* Al6O (space group R-3m): r2SCAN length of lattice vector a 7.372 Å, unit-cell edge length c 19.15 Å
* Sc2GeSiO7 (space group Cm), N_O defect (site 3 of 5), 4.76% N doping: r2SCAN length of lattice vector a 6.570 Å, lattice constant b 8.641 Å, unit-cell edge length c 4.835 Å, average bond length at the dopant site (2 nearest neighbors) 1.728 Å, relative variation of the volume per atom 0.791 %
* spinel cadmium chromium sulfide, Pt_Cr defect, 25% Pt doping: PBEsol length of lattice vector a 10.16 Å, average bond length at the dopant site (6 nearest neighbors) 2.419 Å, relative variation of the volume per atom 0.427 %
* PdSe2 (space group Pa-3): LDA length of lattice vector a 6.103 Å